| Formula | Space group | Method | Result |
|---|---|---|---|
| MgHfZr | P4/nmm | r²SCAN | electrons outside the atoms per formula unit 0.03 |
| C11H12FIN4O3 | P1, #1 | r²SCAN+rVV10 shifted to the HSE06 gap | refractive index at 589 nm (at 53° from a) 1.59; refractive index at 589 nm (at 25° from b) 1.90; refractive index at 589 nm (at 23° from c) 1.97 |
| tetradymite-type Sb2Te2Se | - | r²SCAN+rVV10 | hole mass (in the ab plane) 0.14 m_e; hole mass (along c) 0.12 m_e |
| Zr3RhPdAuZn3 | P-6 | r²SCAN | electrons per atom (filled shells, Zr 4d) 3.2; band centre from the Fermi level (filled shells, Zr 4d) -2.25 eV; electrons per atom (filled shells, Rh 4d) 8.3; band centre from the Fermi level (filled shells, Rh 4d) -3.15 eV; electrons per atom (filled shells, Pd 4d) 9.2; band centre from the Fermi level (filled shells, Pd 4d) -3.79 eV |
| Sc4SbN3 | P6_3/mmc, #194 | r²SCAN | elastic constant (C11) 285 GPa; elastic constant (C12) 98.7 GPa; elastic constant (C13) 79.9 GPa; elastic constant (C33) 289 GPa; elastic constant (C44) 94.9 GPa |
| TaSc2Ge2 | P4/mbm, #127 | r²SCAN | formation energy -0.68 eV/atom |
| C3H14FInN2O6P2 | P-1, #2 | r²SCAN+rVV10 shifted to the HSE06 gap | onset of direct absorption at 1 per μm 7.01 eV; calculated onset above band gap 0.12 eV; onset of direct absorption at 10 per μm 7.60 eV; direct absorption at 589 nm 0.00 per μm; efficiency of an ideal solar cell 0.5 μm thick by direct absorption 0.0 % |
| SnKIO6 | P312, #149 | r²SCAN + SOC | valence spin splitting 7 meV; conduction spin splitting 0.00 meV |
| Ru2CaGeP | I4mm, #107 | r²SCAN | electrons per atom (filled shells, Ru 4d) 7.6; band centre from the Fermi level (filled shells, Ru 4d) -2.52 eV; electrons per atom (filled shells, Ge 4s) 1.4; band centre from the Fermi level (filled shells, Ge 4s) -9.05 eV; electrons per atom (filled shells, Ge 4p) 2.9; band centre from the Fermi level (filled shells, Ge 4p) -3.58 eV |
| Ca3Si9B36C | R3m, #160 | r²SCAN | hole mass (in the ab plane) 0.97 m_e; hole mass (along c) 0.72 m_e |
| Au3AgBa2Sb4 | P-4m2, #115 | r²SCAN+rVV10 | permittivity at 633 nm (ε1) 7.2; permittivity at 633 nm (ε2) 15 |
| Pt4Mg3Sc2 | C2/m, #12 | r²SCAN | plasma frequency 4.13 eV; rms Fermi velocity 6.01 ×10⁵ m/s; resistivity times mean free path 18.9 ×10⁻¹⁶ Ω m²; lowest plasma frequency 3.15 eV; highest plasma frequency 5.24 eV; resistivity times mean free path along best axis 12.9 ×10⁻¹⁶ Ω m² |